MgRuO4 (P21/c), (001) surface, 5.0 Å film by DFT-HSE06 → computed band gap 1.4 eV
SrRh2SiGe (P4/nmm, #129) by DFT-r2SCAN → computed band gap 0.0 eV
CuAlSTe(010) (Cc, #9), slab thickness = 4.0 Å by GW (G₀W₀@r2SCAN) → computed band gap 4.1 eV
TaAu2Cu, (110) slab, ~8 Å thick, outermost Au replaced by Ag by DFT-HSE06 → computed band gap 0.0 eV
Ta4Ru3Al(110) (P4/mmm, #123), slab thickness = 10.6 Å by DFT-HSE06 → computed band gap 0.0 eV
Mg2Zr2Ti (I4/mmm) by SCAN+rVV10 → computed band gap 0.0 eV
Na2PtTe2 (Cmc21), (010) surface, 11.4 Å film by DFT-r2SCAN → computed band gap 0.6 eV
Zr4TiN5(110) (I4/m, #87), slab thickness = 20.1 Å by HSE03 → computed band gap 0.0 eV
CuC2NH2Br (P-1, #2), 2D sheet, 2L by HISS → computed band gap 2.5 eV
scandium dioxide (ScO2) (C2/m, #12) by DFT-HSE06 → computed band gap 5.2 eV
RhIr2Te6(100) (C2/m, #12), slab thickness = 10.0 Å by DFT-r2SCAN → computed band gap 0.0 eV
SrLaCo2O5 (P4/mmm, #123) by HSE03 → computed band gap 0.0 eV